1. low-density amorphous structure of InGaZnO<sub>4</sub> at 5.53 grams per cubic centimetre, Ga atom (bonded to 4 O; 3.09 Å from the defect) at an O vacancy holding one H (charge -1; as H on metal; the missing O was bonded to 2 In, 1 Ga and 1 Zn; nearest metals Zn at 1.6 Å, In at 2.0 Å, In at 2.7 Å, Ga at 3.3 Å and Zn at 3.4 Å): LAK on r2SCAN geometries (remark: such values missed their lab check; a learned potential made the glass; metals trap two of the electrons, and in HSE06 such forms are almost never as stable as charge +1; includes a lasting rearrangement of the glass) ⁷¹Ga NMR quadrupolar coupling parameter C_Q 18.2 MHz
2. amorphous 1:3:2 indium-gallium-zinc oxide, Ga atom (bonded to 4 O; 2.94 Å from the defect) at interstitial H (charge -1; as H on metal; nearest metals Zn at 1.6 Å, Ga at 1.8 Å, Zn at 2.8 Å, Zn at 2.9 Å and Ga at 2.9 Å): LAK on r2SCAN geometries (remark: such values missed their lab check; a learned potential made the glass; usually not the lowest form at this charge) ⁷¹Ga NMR quadrupolar coupling parameter C_Q 15.0 MHz
3. amorphous In-Ga-Zn oxide (In:Ga:Zn = 4:2:3), Ga atom (neighbours O at 1.89, 1.91, 1.93, 1.98 and 2.08 Å; nearest metal Zn at 2.85 Å; 3.33 Å from the defect) at interstitial H (charge +1; as a hydroxyl; nearest metals Ga at 2.4 Å, Zn at 2.5 Å, In at 2.5 Å, Zn at 2.7 Å and In at 2.7 Å): HSE06 on r2SCAN geometries (remark: such values missed their lab check; a learned potential made the glass) ⁷¹Ga NMR quadrupolar coupling parameter C_Q -15.8 MHz, asymmetry parameter of the nuclear quadrupole interaction 0.61
4. amorphous form of Ga<sub>2</sub>O<sub>3</sub>, Ga atom (bonded to 4 O; 2.99 Å from the defect) at an O vacancy (charge +2; the missing O was bonded to 3 Ga; nearest metals Ga at 2.6 Å, Ga at 2.8 Å, Ga at 2.8 Å, Ga at 3.0 Å and Ga at 3.2 Å): HSE06 on r2SCAN geometries (remark: such values missed their lab check; a learned potential made the glass) ⁷¹Ga NMR quadrupolar coupling parameter C_Q -28.9 MHz
5. amorphous In-Ga oxide (In:Ga = 3:1), Ga atom (bonded to 5 O; 2.91 Å from the defect) at interstitial H (charge +1; as a hydroxyl; nearest metals In at 2.6 Å, In at 2.7 Å, In at 2.8 Å, Ga at 2.9 Å and In at 3.5 Å): HSE06 on r2SCAN geometries (remark: such values missed their lab check; a learned potential made the glass) ⁷¹Ga NMR quadrupolar coupling parameter C_Q -18.0 MHz
6. amorphous In-Ga-Zn oxide (In:Ga:Zn = 1:2:1), Ga atom (bonded to 4 O; 3.73 Å from the defect) at an O vacancy holding two H (charge 0; as two H on metals; the missing O was bonded to 1 In, 2 Ga and 1 Zn; nearest metals Zn at 1.9 Å, Ga at 2.0 Å, In at 2.2 Å, Ga at 3.0 Å and Ga at 3.2 Å): HSE06 on r2SCAN geometries (remark: such values missed their lab check; a learned potential made the glass; includes a lasting rearrangement of the glass) ⁷¹Ga NMR quadrupolar coupling parameter C_Q 40.1 MHz
7. amorphous 2:1:2 indium-gallium-zinc oxide, Ga atom (bonded to 5 O; 2.94 Å from the defect) at interstitial H (charge -1; as a hydroxyl; nearest metals Ga at 2.4 Å, Zn at 2.4 Å, Zn at 2.6 Å, Zn at 2.7 Å and Zn at 2.9 Å): r2SCAN (remark: such values missed their lab check; a learned potential made the glass; metals trap two of the electrons, and in HSE06 such forms are almost never as stable as charge +1; includes a lasting rearrangement of the glass) ⁷¹Ga NMR quadrupolar coupling parameter C_Q -12.7 MHz, asymmetry parameter of the nuclear quadrupole interaction 0.58
8. amorphous 2:2:1 indium-gallium-zinc oxide, Ga atom (bonded to 4 O; 3.46 Å from the defect) at interstitial H (charge +1; as a hydroxyl; nearest metals Zn at 2.4 Å, In at 2.4 Å, Zn at 2.6 Å, Ga at 2.7 Å and Zn at 2.9 Å): LAK on r2SCAN geometries (remark: such values missed their lab check; a learned potential made the glass) ⁷¹Ga NMR quadrupolar coupling parameter C_Q 20.1 MHz
9. amorphous In-Ga-Zn oxide (In:Ga:Zn = 1:4:1), Ga atom (bonded to 5 O; to 4 O without the defect; 2.88 Å from the defect) at interstitial H (charge -1; as H on metal; nearest metals Ga at 1.6 Å, Ga at 2.9 Å, Ga at 3.1 Å, In at 3.2 Å and In at 3.2 Å): HSE06 on r2SCAN geometries (remark: such values missed their lab check; a learned potential made the glass; usually not the lowest form at this charge; includes a lasting rearrangement of the glass) ⁷¹Ga NMR quadrupolar coupling parameter C_Q -21.0 MHz
10. amorphous In-Ga-O with In:Ga = 1:5, Ga atom (bonded to 6 O at 1.91 to 2.24 Å), melt-quench model no. 2, without defects: r2SCAN (remark: such values missed their lab check; a learned potential made the glass) ⁷¹Ga NMR quadrupolar coupling parameter C_Q -11.7 MHz, asymmetry parameter of the nuclear quadrupole interaction 0.80
11. amorphous 2:1:1 indium-gallium-zinc oxide, Ga atom (bonded to 4 O; 3.86 Å from the defect) at interstitial H (charge -1; as H on metal; nearest metals In at 1.8 Å, Zn at 2.0 Å, In at 2.8 Å, In at 2.9 Å and Ga at 2.9 Å): HSE06 on r2SCAN geometries (remark: such values missed their lab check; a learned potential made the glass; usually not the lowest form at this charge) ⁷¹Ga NMR quadrupolar coupling parameter C_Q 11.6 MHz
12. amorphous Ga-Zn oxide (Ga:Zn = 5:1), Ga atom (neighbours O at 1.84, 1.87 and 1.88 Å; H at 1.52 Å; nearest metal Zn at 2.94 Å; 1.52 Å from the defect) at an O vacancy holding one H (charge -1; as H on metal; the missing O was bonded to 3 Ga; nearest metals Ga at 1.5 Å, Ga at 1.7 Å, Ga at 2.1 Å, Ga at 3.2 Å and Ga at 3.4 Å): r2SCAN (remark: such values missed their lab check; a learned potential made the glass; metals trap two of the electrons, and in HSE06 such forms are almost never as stable as charge +1) ⁷¹Ga NMR quadrupolar coupling parameter C_Q -23.6 MHz, asymmetry parameter of the nuclear quadrupole interaction 0.52
13. amorphous In-Ga-O with In:Ga = 1:2, Ga atom (bonded to 5 O at 1.89 to 2.06 Å), melt-quench model no. 1, without defects: HSE06 on r2SCAN geometries (remark: such values missed their lab check; a learned potential made the glass) ⁷¹Ga NMR quadrupolar coupling parameter C_Q -21.2 MHz
14. amorphous Ga-Zn-O with Ga:Zn = 1:2, Ga atom (bonded to 4 O; 3.57 Å from the defect) at an O vacancy (charge 0; the missing O was bonded to 1 Ga and 2 Zn; nearest metals Ga at 1.5 Å, Zn at 1.6 Å, Zn at 2.0 Å, Ga at 3.1 Å and Zn at 3.6 Å): r2SCAN (remark: such values missed their lab check; a learned potential made the glass) ⁷¹Ga NMR quadrupolar coupling parameter C_Q 12.3 MHz, asymmetry parameter of the nuclear quadrupole interaction 0.76